Relaxed structures from a DFT study of the etch step *RuO + *F → RuOF(g) (the Ru is an adatom, and takes F from the terrace) on Ru(10-10) with 4.4 F per nm² on its terrace

They can include metastable forms and reference structures, such as a clean host or a free molecule. Learned potentials proposed many of the starting structures, and made any amorphous part.

A slab (F4ORu65), relaxed in r2SCAN+rVV10 with the first 32 atoms held:
70
Lattice="10.788 0 0 -5.394 8.5036 0 0 0 22.5" pbc="T T F"
Ru 0 1.063 6
Ru 2.697 1.063 6
Ru 5.394 1.063 6
Ru 8.091 1.063 6
Ru -2.697 5.315 6
Ru 0 5.315 6
Ru 2.697 5.315 6
Ru 5.394 5.315 6
Ru -1.349 3.189 6.779
Ru 1.349 3.189 6.779
Ru 4.046 3.189 6.779
Ru 6.743 3.189 6.779
Ru -4.045 7.441 6.779
Ru -1.348 7.441 6.779
Ru 1.349 7.441 6.779
Ru 4.046 7.441 6.779
Ru 1.349 1.063 8.336
Ru 4.045 1.063 8.336
Ru 6.743 1.063 8.336
Ru 9.44 1.063 8.336
Ru -1.349 5.315 8.336
Ru 1.349 5.315 8.336
Ru 4.046 5.315 8.336
Ru 6.743 5.315 8.336
Ru 0 3.189 9.114
Ru 2.697 3.189 9.114
Ru 5.394 3.189 9.114
Ru 8.091 3.189 9.114
Ru -2.697 7.441 9.114
Ru 0 7.441 9.114
Ru 2.697 7.441 9.114
Ru 5.394 7.441 9.114
Ru 0.001 1.06 10.705
Ru 2.697 1.057 10.708
Ru 5.392 1.059 10.712
Ru 8.09 1.067 10.701
Ru -2.698 5.315 10.721
Ru -0.027 5.325 10.674
Ru 2.7 5.317 10.677
Ru 5.414 5.313 10.673
Ru 1.342 3.202 11.448
Ru 4.056 7.421 11.446
Ru -1.344 3.177 11.488
Ru 4.049 3.2 11.465
Ru 6.736 3.182 11.475
Ru -4.048 7.449 11.487
Ru -1.35 7.449 11.49
Ru 1.35 7.434 11.468
Ru 9.422 1.004 12.99
Ru 1.362 1.106 12.994
Ru 4.043 1.085 12.994
Ru 6.732 1.061 12.985
Ru -1.352 5.327 12.966
Ru 1.336 5.291 12.964
Ru 4.079 5.307 13.019
Ru 6.753 5.31 12.975
Ru 0.014 3.17 13.749
Ru 2.686 3.227 13.732
Ru 2.695 7.436 13.743
Ru 5.414 7.461 13.732
Ru 5.38 3.183 13.775
Ru 8.084 3.177 13.834
Ru -2.762 7.441 13.838
Ru 0.094 7.388 13.874
Ru 2.648 5.325 15.111
O 1.524 6.944 15.306
F 6.65 3.147 15.392
F -1.253 3.246 15.37
F -4.183 7.384 15.405
F -1.353 7.439 15.363

A slab (F4ORu65), relaxed in r2SCAN+rVV10 with the first 32 atoms held:
70
Lattice="10.788 0 0 -5.394 8.5036 0 0 0 22.5" pbc="T T F"
Ru 0 1.063 6
Ru 2.697 1.063 6
Ru 5.394 1.063 6
Ru 8.091 1.063 6
Ru -2.697 5.315 6
Ru 0 5.315 6
Ru 2.697 5.315 6
Ru 5.394 5.315 6
Ru -1.349 3.189 6.779
Ru 1.349 3.189 6.779
Ru 4.046 3.189 6.779
Ru 6.743 3.189 6.779
Ru -4.045 7.441 6.779
Ru -1.348 7.441 6.779
Ru 1.349 7.441 6.779
Ru 4.046 7.441 6.779
Ru 1.349 1.063 8.336
Ru 4.045 1.063 8.336
Ru 6.743 1.063 8.336
Ru 9.44 1.063 8.336
Ru -1.349 5.315 8.336
Ru 1.349 5.315 8.336
Ru 4.046 5.315 8.336
Ru 6.743 5.315 8.336
Ru 0 3.189 9.114
Ru 2.697 3.189 9.114
Ru 5.394 3.189 9.114
Ru 8.091 3.189 9.114
Ru -2.697 7.441 9.114
Ru 0 7.441 9.114
Ru 2.697 7.441 9.114
Ru 5.394 7.441 9.114
Ru -0.002 1.06 10.714
Ru 2.694 1.062 10.712
Ru 5.394 1.059 10.705
Ru 8.091 1.056 10.71
Ru -2.695 5.317 10.704
Ru -0.008 5.31 10.706
Ru 2.672 5.314 10.667
Ru 5.408 5.316 10.674
Ru 6.748 3.185 11.446
Ru -1.355 3.194 11.489
Ru 1.336 3.185 11.454
Ru 4.046 3.183 11.462
Ru -4.034 7.443 11.481
Ru 4.044 7.438 11.474
Ru -1.347 7.456 11.478
Ru 1.341 7.453 11.485
Ru 4.039 5.332 12.849
Ru 9.442 1.048 12.986
Ru 1.328 1.081 12.991
Ru 4.043 1.072 13.014
Ru 6.763 1.107 13.015
Ru 1.324 5.287 12.968
Ru 6.772 5.269 12.992
Ru -1.335 5.375 13.004
Ru 5.351 3.231 13.744
Ru 8.121 3.191 13.72
Ru -2.719 7.443 13.724
Ru 0.035 7.449 13.72
Ru -0.08 3.157 13.838
Ru 2.781 3.255 13.822
Ru 2.631 7.364 13.887
Ru 5.474 7.362 13.881
Ru 4.203 5.029 15.169
O 4.068 7.003 15.248
F -1.491 3.126 15.409
F 1.377 3.177 15.35
F 1.197 7.497 15.435
F -3.873 7.565 15.433

A slab (F4ORu65, net moment 1.4 μB), relaxed in r2SCAN+rVV10 with the first 32 atoms held:
70
Lattice="10.788 0 0 -5.394 8.5036 0 0 0 22.5" pbc="T T F"
Ru 0 1.063 6
Ru 2.697 1.063 6
Ru 5.394 1.063 6
Ru 8.091 1.063 6
Ru -2.697 5.315 6
Ru 0 5.315 6
Ru 2.697 5.315 6
Ru 5.394 5.315 6
Ru -1.349 3.189 6.779
Ru 1.349 3.189 6.779
Ru 4.046 3.189 6.779
Ru 6.743 3.189 6.779
Ru -4.045 7.441 6.779
Ru -1.348 7.441 6.779
Ru 1.349 7.441 6.779
Ru 4.046 7.441 6.779
Ru 1.349 1.063 8.336
Ru 4.045 1.063 8.336
Ru 6.743 1.063 8.336
Ru 9.44 1.063 8.336
Ru -1.349 5.315 8.336
Ru 1.349 5.315 8.336
Ru 4.046 5.315 8.336
Ru 6.743 5.315 8.336
Ru 0 3.189 9.114
Ru 2.697 3.189 9.114
Ru 5.394 3.189 9.114
Ru 8.091 3.189 9.114
Ru -2.697 7.441 9.114
Ru 0 7.441 9.114
Ru 2.697 7.441 9.114
Ru 5.394 7.441 9.114
Ru 0 1.06 10.713
Ru 2.693 1.062 10.707
Ru 5.396 1.058 10.704
Ru 8.091 1.057 10.706
Ru -2.694 5.319 10.706
Ru -0.008 5.311 10.706
Ru 2.672 5.314 10.669
Ru 5.413 5.317 10.672
Ru -1.354 3.19 11.489
Ru 1.34 3.187 11.462
Ru 4.045 3.185 11.459
Ru 6.749 3.187 11.459
Ru -4.034 7.441 11.475
Ru 1.34 7.447 11.478
Ru 4.044 7.437 11.477
Ru -1.348 7.457 11.479
Ru 4.047 5.318 12.86
Ru 9.439 1.046 12.974
Ru 1.332 1.074 12.981
Ru 4.036 1.082 13.012
Ru 6.768 1.091 13.005
Ru 1.328 5.295 12.973
Ru 6.761 5.283 12.999
Ru -1.338 5.369 12.993
Ru 5.352 3.2 13.726
Ru 8.115 3.193 13.725
Ru -2.722 7.439 13.725
Ru 0.032 7.442 13.72
Ru -0.067 3.163 13.836
Ru 2.789 3.252 13.823
Ru 2.623 7.37 13.885
Ru 5.477 7.384 13.877
Ru 4.211 5.147 15.193
O 4.063 7.16 15.248
F 1.399 3.137 15.353
F -1.488 3.163 15.41
F 1.183 7.498 15.44
F -3.863 7.581 15.438

A slab (F4ORu65), relaxed in r2SCAN+rVV10 with the first 32 atoms held:
70
Lattice="10.788 0 0 -5.394 8.5036 0 0 0 22.5" pbc="T T F"
Ru 0 1.063 6
Ru 2.697 1.063 6
Ru 5.394 1.063 6
Ru 8.091 1.063 6
Ru -2.697 5.315 6
Ru 0 5.315 6
Ru 2.697 5.315 6
Ru 5.394 5.315 6
Ru -1.349 3.189 6.779
Ru 1.349 3.189 6.779
Ru 4.046 3.189 6.779
Ru 6.743 3.189 6.779
Ru -4.045 7.441 6.779
Ru -1.348 7.441 6.779
Ru 1.349 7.441 6.779
Ru 4.046 7.441 6.779
Ru 1.349 1.063 8.336
Ru 4.045 1.063 8.336
Ru 6.743 1.063 8.336
Ru 9.44 1.063 8.336
Ru -1.349 5.315 8.336
Ru 1.349 5.315 8.336
Ru 4.046 5.315 8.336
Ru 6.743 5.315 8.336
Ru 0 3.189 9.114
Ru 2.697 3.189 9.114
Ru 5.394 3.189 9.114
Ru 8.091 3.189 9.114
Ru -2.697 7.441 9.114
Ru 0 7.441 9.114
Ru 2.697 7.441 9.114
Ru 5.394 7.441 9.114
Ru -0.004 1.068 10.71
Ru 2.687 1.062 10.709
Ru 5.393 1.052 10.71
Ru 8.085 1.056 10.713
Ru -2.697 5.318 10.709
Ru -0.007 5.317 10.715
Ru 2.663 5.316 10.662
Ru 5.409 5.314 10.669
Ru 4.043 3.182 11.446
Ru -1.355 3.181 11.486
Ru 1.338 3.178 11.481
Ru 6.747 3.185 11.468
Ru -4.042 7.441 11.456
Ru 1.335 7.448 11.483
Ru 4.045 7.435 11.472
Ru -1.355 7.456 11.488
Ru 4.046 5.296 12.832
Ru 1.34 1.024 13.003
Ru 4.044 1.112 13.008
Ru 6.762 1.068 13.004
Ru 9.438 1.056 12.993
Ru -1.318 5.328 12.992
Ru 1.322 5.327 12.965
Ru 6.782 5.321 13.009
Ru 5.361 3.227 13.734
Ru 8.116 3.192 13.722
Ru -2.676 7.47 13.727
Ru -0.071 3.15 13.839
Ru 2.803 3.28 13.835
Ru 5.374 7.366 13.781
Ru -0.091 7.472 13.845
Ru 2.787 7.343 13.885
Ru 4.289 5.193 15.14
F 1.398 3.182 15.344
F -1.487 3.172 15.411
O 4.193 7.16 15.366
F -1.507 7.4 15.415
F 1.311 7.541 15.359

A slab (F4ORu65, net moment 8 μB), relaxed in r2SCAN+rVV10 with the first 32 atoms held:
70
Lattice="10.788 0 0 -5.394 8.5036 0 0 0 22.5" pbc="T T F"
Ru 0 1.063 6
Ru 2.697 1.063 6
Ru 5.394 1.063 6
Ru 8.091 1.063 6
Ru -2.697 5.315 6
Ru 0 5.315 6
Ru 2.697 5.315 6
Ru 5.394 5.315 6
Ru -1.349 3.189 6.779
Ru 1.349 3.189 6.779
Ru 4.046 3.189 6.779
Ru 6.743 3.189 6.779
Ru -4.045 7.441 6.779
Ru -1.348 7.441 6.779
Ru 1.349 7.441 6.779
Ru 4.046 7.441 6.779
Ru 1.349 1.063 8.336
Ru 4.045 1.063 8.336
Ru 6.743 1.063 8.336
Ru 9.44 1.063 8.336
Ru -1.349 5.315 8.336
Ru 1.349 5.315 8.336
Ru 4.046 5.315 8.336
Ru 6.743 5.315 8.336
Ru 0 3.189 9.114
Ru 2.697 3.189 9.114
Ru 5.394 3.189 9.114
Ru 8.091 3.189 9.114
Ru -2.697 7.441 9.114
Ru 0 7.441 9.114
Ru 2.697 7.441 9.114
Ru 5.394 7.441 9.114
Ru 0.001 1.066 10.701
Ru 2.697 1.062 10.704
Ru 5.394 1.056 10.706
Ru 8.09 1.058 10.707
Ru -2.677 5.314 10.675
Ru -0.001 5.314 10.717
Ru 2.672 5.323 10.674
Ru 5.396 5.317 10.68
Ru -4.033 7.422 11.446
Ru -1.354 3.186 11.476
Ru 1.353 3.182 11.493
Ru 4.041 3.2 11.459
Ru 6.749 3.201 11.469
Ru -1.352 7.447 11.487
Ru 1.346 7.446 11.481
Ru 4.046 7.434 11.471
Ru 1.335 1.015 12.982
Ru 4.053 1.093 12.988
Ru 6.743 1.074 12.985
Ru 9.428 1.063 12.976
Ru -1.34 5.313 12.968
Ru 1.345 5.332 12.957
Ru 4.027 5.291 12.968
Ru 6.766 5.314 13.024
Ru 5.391 3.197 13.716
Ru -2.685 7.454 13.739
Ru -0.019 3.177 13.839
Ru 2.727 3.179 13.769
Ru 8.082 3.179 13.768
Ru -0.062 7.442 13.849
Ru 5.39 7.45 13.752
Ru 2.778 7.408 13.882
Ru 5.288 5.34 15.119
O 4.211 7.056 15.304
F -1.452 3.171 15.402
F 1.44 3.235 15.373
F -1.484 7.396 15.41
F 1.335 7.428 15.378

A slab (F4ORu65, net moment 0.2 μB), relaxed in r2SCAN+rVV10 with the first 32 atoms held:
70
Lattice="10.788 0 0 -5.394 8.5036 0 0 0 22.5" pbc="T T F"
Ru 0 1.063 6
Ru 2.697 1.063 6
Ru 5.394 1.063 6
Ru 8.091 1.063 6
Ru -2.697 5.315 6
Ru 0 5.315 6
Ru 2.697 5.315 6
Ru 5.394 5.315 6
Ru -1.349 3.189 6.779
Ru 1.349 3.189 6.779
Ru 4.046 3.189 6.779
Ru 6.743 3.189 6.779
Ru -4.045 7.441 6.779
Ru -1.348 7.441 6.779
Ru 1.349 7.441 6.779
Ru 4.046 7.441 6.779
Ru 1.349 1.063 8.336
Ru 4.045 1.063 8.336
Ru 6.743 1.063 8.336
Ru 9.44 1.063 8.336
Ru -1.349 5.315 8.336
Ru 1.349 5.315 8.336
Ru 4.046 5.315 8.336
Ru 6.743 5.315 8.336
Ru 0 3.189 9.114
Ru 2.697 3.189 9.114
Ru 5.394 3.189 9.114
Ru 8.091 3.189 9.114
Ru -2.697 7.441 9.114
Ru 0 7.441 9.114
Ru 2.697 7.441 9.114
Ru 5.394 7.441 9.114
Ru 0 1.061 10.703
Ru 2.696 1.057 10.706
Ru 5.393 1.058 10.707
Ru 8.092 1.065 10.701
Ru -2.697 5.315 10.718
Ru -0.024 5.323 10.673
Ru 2.699 5.317 10.68
Ru 5.415 5.314 10.674
Ru 4.058 7.42 11.445
Ru -1.344 3.181 11.492
Ru 1.343 3.2 11.458
Ru 4.053 3.2 11.468
Ru 6.737 3.185 11.478
Ru -4.05 7.448 11.484
Ru -1.351 7.447 11.478
Ru 1.349 7.432 11.469
Ru 9.426 1.008 12.982
Ru 1.358 1.092 12.988
Ru 4.044 1.069 12.985
Ru 6.73 1.055 12.974
Ru -1.351 5.34 12.959
Ru 1.334 5.292 12.968
Ru 4.068 5.316 13.022
Ru 6.75 5.319 12.968
Ru 2.697 3.196 13.714
Ru 5.408 7.455 13.737
Ru 0.021 3.179 13.758
Ru 5.379 3.178 13.766
Ru 8.085 3.181 13.827
Ru -2.759 7.439 13.849
Ru 2.691 7.448 13.752
Ru 0.083 7.408 13.881
Ru 2.598 5.337 15.119
O 1.512 7.046 15.305
F -1.251 3.239 15.373
F 6.646 3.167 15.389
F -4.178 7.401 15.411
F -1.359 7.424 15.375

A slab (F3Ru64, net moment 1.4 μB), relaxed in r2SCAN+rVV10 with the first 32 atoms held:
67
Lattice="10.788 0 0 -5.394 8.5036 0 0 0 22.5" pbc="T T F"
Ru 0 1.063 6
Ru 2.697 1.063 6
Ru 5.394 1.063 6
Ru 8.091 1.063 6
Ru -2.697 5.315 6
Ru 0 5.315 6
Ru 2.697 5.315 6
Ru 5.394 5.315 6
Ru -1.349 3.189 6.779
Ru 1.349 3.189 6.779
Ru 4.046 3.189 6.779
Ru 6.743 3.189 6.779
Ru -4.045 7.441 6.779
Ru -1.348 7.441 6.779
Ru 1.349 7.441 6.779
Ru 4.046 7.441 6.779
Ru 1.349 1.063 8.336
Ru 4.045 1.063 8.336
Ru 6.743 1.063 8.336
Ru 9.44 1.063 8.336
Ru -1.349 5.315 8.336
Ru 1.349 5.315 8.336
Ru 4.046 5.315 8.336
Ru 6.743 5.315 8.336
Ru 0 3.189 9.114
Ru 2.697 3.189 9.114
Ru 5.394 3.189 9.114
Ru 8.091 3.189 9.114
Ru -2.697 7.441 9.114
Ru 0 7.441 9.114
Ru 2.697 7.441 9.114
Ru 5.394 7.441 9.114
Ru 0 1.059 10.7
Ru 2.701 1.052 10.702
Ru 5.392 1.062 10.698
Ru 8.091 1.064 10.699
Ru -2.696 5.322 10.701
Ru -0.003 5.318 10.699
Ru 2.699 5.316 10.701
Ru 5.396 5.316 10.7
Ru -1.347 3.184 11.471
Ru 1.348 3.192 11.478
Ru 4.045 3.192 11.472
Ru 6.741 3.185 11.475
Ru -4.051 7.448 11.467
Ru -1.343 7.441 11.479
Ru 1.353 7.434 11.466
Ru 4.042 7.441 11.472
Ru 6.736 1.021 12.985
Ru 1.361 1.061 12.989
Ru 4.043 1.08 12.987
Ru 9.44 1.06 13.004
Ru -1.362 5.298 12.987
Ru 1.34 5.333 13.006
Ru 4.06 5.318 13.004
Ru 6.752 5.341 12.965
Ru 0.014 3.186 13.687
Ru 2.682 3.192 13.683
Ru 5.422 3.19 13.731
Ru 8.062 3.188 13.729
Ru -0.007 7.442 13.737
Ru 2.708 7.439 13.703
Ru 5.375 7.444 13.749
Ru -2.674 7.434 13.857
F 6.743 3.212 15.367
F -4.14 7.413 15.38
F -1.237 7.451 15.402

A slab (F4ORu65, net moment 0.1 μB), relaxed in r2SCAN+rVV10 with the first 32 atoms held:
70
Lattice="10.788 0 0 -5.394 8.5036 0 0 0 22.5" pbc="T T F"
Ru 0 1.063 6
Ru 2.697 1.063 6
Ru 5.394 1.063 6
Ru 8.091 1.063 6
Ru -2.697 5.315 6
Ru 0 5.315 6
Ru 2.697 5.315 6
Ru 5.394 5.315 6
Ru -1.349 3.189 6.779
Ru 1.349 3.189 6.779
Ru 4.046 3.189 6.779
Ru 6.743 3.189 6.779
Ru -4.045 7.441 6.779
Ru -1.348 7.441 6.779
Ru 1.349 7.441 6.779
Ru 4.046 7.441 6.779
Ru 1.349 1.063 8.336
Ru 4.045 1.063 8.336
Ru 6.743 1.063 8.336
Ru 9.44 1.063 8.336
Ru -1.349 5.315 8.336
Ru 1.349 5.315 8.336
Ru 4.046 5.315 8.336
Ru 6.743 5.315 8.336
Ru 0 3.189 9.114
Ru 2.697 3.189 9.114
Ru 5.394 3.189 9.114
Ru 8.091 3.189 9.114
Ru -2.697 7.441 9.114
Ru 0 7.441 9.114
Ru 2.697 7.441 9.114
Ru 5.394 7.441 9.114
Ru 0.004 1.064 10.708
Ru 2.698 1.069 10.705
Ru 5.394 1.059 10.707
Ru 8.09 1.069 10.7
Ru -2.7 5.307 10.706
Ru -0.021 5.319 10.669
Ru 2.692 5.316 10.686
Ru 5.409 5.311 10.686
Ru -1.342 3.18 11.48
Ru 1.345 3.195 11.479
Ru 4.04 3.209 11.488
Ru 6.73 3.194 11.494
Ru -1.354 7.446 11.47
Ru 1.348 7.434 11.46
Ru 4.055 7.424 11.456
Ru -4.048 7.45 11.471
Ru 6.744 1.04 12.967
Ru 9.415 1.037 12.986
Ru 1.368 1.067 13.003
Ru 4.059 1.08 12.989
Ru -1.348 5.31 12.959
Ru 1.335 5.303 12.957
Ru 4.059 5.316 13.039
Ru 6.748 5.354 12.986
Ru -0.013 3.168 13.749
Ru 5.424 3.163 13.728
Ru -2.662 7.438 13.724
Ru 5.382 7.448 13.705
Ru 2.687 3.224 13.759
Ru 8.084 3.197 13.834
Ru 2.74 7.45 13.771
Ru -0.047 7.407 13.86
Ru 2.473 5.358 15.172
O 1.465 7.012 15.234
F -1.261 3.229 15.388
F 6.647 3.172 15.392
F -1.473 7.42 15.422
F 3.228 3.614 15.809

A slab (F4ORu65, net moment 1.3 μB), relaxed in r2SCAN+rVV10 with the first 32 atoms held:
70
Lattice="10.788 0 0 -5.394 8.5036 0 0 0 22.5" pbc="T T F"
Ru 0 1.063 6
Ru 2.697 1.063 6
Ru 5.394 1.063 6
Ru 8.091 1.063 6
Ru -2.697 5.315 6
Ru 0 5.315 6
Ru 2.697 5.315 6
Ru 5.394 5.315 6
Ru -1.349 3.189 6.779
Ru 1.349 3.189 6.779
Ru 4.046 3.189 6.779
Ru 6.743 3.189 6.779
Ru -4.045 7.441 6.779
Ru -1.348 7.441 6.779
Ru 1.349 7.441 6.779
Ru 4.046 7.441 6.779
Ru 1.349 1.063 8.336
Ru 4.045 1.063 8.336
Ru 6.743 1.063 8.336
Ru 9.44 1.063 8.336
Ru -1.349 5.315 8.336
Ru 1.349 5.315 8.336
Ru 4.046 5.315 8.336
Ru 6.743 5.315 8.336
Ru 0 3.189 9.114
Ru 2.697 3.189 9.114
Ru 5.394 3.189 9.114
Ru 8.091 3.189 9.114
Ru -2.697 7.441 9.114
Ru 0 7.441 9.114
Ru 2.697 7.441 9.114
Ru 5.394 7.441 9.114
Ru -0.005 1.069 10.707
Ru 2.698 1.064 10.697
Ru 5.398 1.067 10.706
Ru 8.089 1.064 10.709
Ru -2.693 5.307 10.704
Ru -0.014 5.316 10.683
Ru 2.7 5.311 10.683
Ru 5.417 5.308 10.673
Ru 1.341 3.203 11.446
Ru -1.343 3.181 11.47
Ru 4.046 3.201 11.457
Ru 6.746 3.19 11.473
Ru -4.05 7.45 11.478
Ru -1.34 7.441 11.484
Ru 1.353 7.427 11.488
Ru 4.048 7.433 11.482
Ru 1.357 1.086 12.998
Ru 4.051 1.1 12.971
Ru 6.73 1.064 12.986
Ru 9.414 1.061 12.989
Ru -1.352 5.28 12.962
Ru 1.328 5.302 13.033
Ru 4.051 5.313 12.955
Ru 6.748 5.322 12.984
Ru -2.676 7.437 13.715
Ru 2.722 7.407 13.75
Ru 5.403 7.444 13.7
Ru -0.062 7.462 13.732
Ru 0.041 3.174 13.762
Ru 2.64 3.182 13.772
Ru 5.418 3.228 13.862
Ru 8.04 3.181 13.864
O 3.912 3.627 15.23
Ru 2.901 5.288 15.167
F -1.258 3.258 15.354
F -1.375 7.427 15.372
F 6.742 3.103 15.462
F 2.126 7.028 15.791

A slab (F4ORu65, net moment 0.3 μB), relaxed in r2SCAN+rVV10 with the first 32 atoms held:
70
Lattice="10.788 0 0 -5.394 8.5036 0 0 0 22.5" pbc="T T F"
Ru 0 1.063 6
Ru 2.697 1.063 6
Ru 5.394 1.063 6
Ru 8.091 1.063 6
Ru -2.697 5.315 6
Ru 0 5.315 6
Ru 2.697 5.315 6
Ru 5.394 5.315 6
Ru -1.349 3.189 6.779
Ru 1.349 3.189 6.779
Ru 4.046 3.189 6.779
Ru 6.743 3.189 6.779
Ru -4.045 7.441 6.779
Ru -1.348 7.441 6.779
Ru 1.349 7.441 6.779
Ru 4.046 7.441 6.779
Ru 1.349 1.063 8.336
Ru 4.045 1.063 8.336
Ru 6.743 1.063 8.336
Ru 9.44 1.063 8.336
Ru -1.349 5.315 8.336
Ru 1.349 5.315 8.336
Ru 4.046 5.315 8.336
Ru 6.743 5.315 8.336
Ru 0 3.189 9.114
Ru 2.697 3.189 9.114
Ru 5.394 3.189 9.114
Ru 8.091 3.189 9.114
Ru -2.697 7.441 9.114
Ru 0 7.441 9.114
Ru 2.697 7.441 9.114
Ru 5.394 7.441 9.114
Ru -0.008 1.07 10.704
Ru 2.697 1.063 10.7
Ru 5.392 1.069 10.706
Ru 8.094 1.06 10.709
Ru -2.694 5.314 10.707
Ru -0.017 5.311 10.683
Ru 2.702 5.31 10.689
Ru 5.41 5.311 10.667
Ru 1.334 3.206 11.44
Ru -1.342 3.185 11.476
Ru 4.042 3.19 11.474
Ru 6.75 3.182 11.466
Ru -1.335 7.43 11.489
Ru 1.352 7.418 11.491
Ru 4.049 7.435 11.481
Ru -4.053 7.456 11.477
Ru 4.055 1.049 12.99
Ru 1.353 1.131 12.981
Ru 6.725 1.055 12.988
Ru 9.426 1.069 13
Ru -1.348 5.285 12.999
Ru 1.333 5.266 13.033
Ru 4.066 5.332 12.964
Ru 6.727 5.307 12.959
Ru 8.035 3.187 13.723
Ru -2.722 7.441 13.721
Ru -0.015 7.445 13.695
Ru 2.69 7.406 13.743
Ru 5.445 7.468 13.745
Ru -0.008 3.193 13.828
Ru 2.704 3.176 13.765
Ru 5.415 3.231 13.873
Ru 2.884 5.281 15.166
O 3.919 3.647 15.266
F 6.848 3.177 15.423
F -4.02 7.419 15.375
F -0.114 3.062 15.708
F 2.02 7.01 15.748
